Zn at the Σ9 (114)[1-10] symmetric tilt grain boundary in fcc Ir, 0.8 solute atoms per nm² by r2SCAN (remark: this method missed its lab check; a lower structure may exist) -> lowest segregation energy E_seg,min with respect to the most stable solute site in bulk Ir (negative if bound) -0.48 eV